Computed values

Calculations on wurtzite GaN with Yb on 16.7% of the cation sites (stress-free, one quasi-random Ga40Yb8N48 cell, single domain) with r2SCAN+rVV10 (remark: not checked against measurements) yield an elastic constant C11 of 299 GPa, an elastic constant C12 of 136 GPa, an elastic constant C13 of 116 GPa, an elastic constant C33 of 291 GPa and an elastic constant C44 of 80 GPa.

Calculations on cadmium-doped wurtzite ZnO (41.7% of cation sites) (stress-free, one quasi-random Zn28Cd20O48 cell, single domain) with HSE06 (remark: not checked against measurements) yield an elastic constant C11 of 174 GPa, an elastic constant C12 of 108 GPa, an elastic constant C13 of 97 GPa, an elastic constant C33 of 169 GPa and an elastic constant C44 of 32 GPa.